When RuPt (space group C2/m) is calculated with HSE, the D(E) averaged from about 0.4 eV below to about 0.4 eV above EF is 0.741 states/eV per atom.
When a neutral niobium-on-tantalum antisite (site 3 of 3) in TiTa3Nb2C3 (space group P3m1) (36-atom cell, from the pure elements) is calculated with r2SCAN+rVV10 (remark: doubtful: it includes the strain energy of another functional's geometry), the E_form is 0.2 eV.
When a film with its surfaces parallel to the (11-20) planes of Fe6Co (about 10 Å thick ({321} on the underlying cubic axes)) is calculated with HSE12s, the net magnetic moment μ is 2.9 μB/atom.
We ran HSE on indium on the copper site in stannite Cu2HgSiTe4 (space group I-42m) (1 in 8) and found that its calculated largest Eg near the Fermi energy is 0.559 eV and its calculated HOMO-LUMO gap is 0.000 eV.
When nickel on the ruthenium site in BaLaRu2Ge2 (space group P4mm) (1 in 8) is calculated with HSE, the D(E) averaged from about 0.4 eV below to about 0.4 eV above EF is 0.524 states/eV per atom.
We ran HSE on the CuAl4(10-11) surface (space group R-3m) (4.9 Å film) and found that its calculated band-gap energy is 0.0 eV.
We ran GGA-PBEsol on Fe6ZnInN2 (space group Fm-3m) and found that its a-axis lattice constant is 7.540 angstrom.
When the V2CoNi2Si4(100) surface (space group I4mm) (7.5 Å film) is calculated with GGA-PBEsol, the electron work function is 4.5 eV.
We ran SG4 on YPdAl5 (space group P4/mmm) and found that its D(E) averaged from about 0.4 eV below to about 0.4 eV above EF is 0.317 states/eV per atom.
When CdCu5As2S6Se2 (space group P1) (middle pair) is calculated with HISS, the D(E) averaged from about 0.4 eV below to about 0.4 eV above EF is 0.183 states/eV per atom.
When SrPd2Al (space group R-3m) is calculated with GGA-PBEsol, the elastic constant C13 is 36.63 GPa, the elastic constant C33 is 77.33 GPa, the elastic constant C44 is 20.35 GPa, the Hill-averaged Poisson ratio is 0.308, the polycrystalline P-wave velocity is 3.956 km/s and the polycrystalline shear wave velocity is 2.082 km/s.
We ran r2SCAN+rVV10 on Ba6NiCu (space group P-31c) and found that its D(E) averaged from about 0.4 eV below to about 0.4 eV above EF is 0.926 states/eV per atom.
When the Sr2SbBr(110) surface (space group I4_1/amd) (9.2 Å film) is calculated with r²SCAN, the E_vac − E_VBM is 3.7 eV.
When an atomically thin sheet of FeNiSe4 (space group C2/m) (1 layer) is calculated with HSEsol, the maximum local spin moment is 2.423 Bohr magnetons.
When the V5CoPt4(110) surface (space group P4/mmm) (5.6 Å film) is calculated with HSE, the D(E) averaged from about 0.2 eV below to about 0.2 eV above EF is 0.762 states/eV per atom.
When a neutral aluminum-on-manganese antisite in Mn2Cr3AlS8 (space group R-3m) (28-atom cell, from the pure elements) is calculated with SevenNet-l3i5 (machine-learned potential), the E_form is -1.0 eV.